First-principles data

Calculations on SiCl4 on Si-terminated NbSi2(10-12) with 6.5 preadsorbed CH3 per nm² (lateral cell area: 1.53 nm²) with rev-vdW-DF2 (remark: the surface itself rearranges; may include a further rebuilding of the surface) yield a Cl-Si bond length within the adsorbate of 2.04 Å.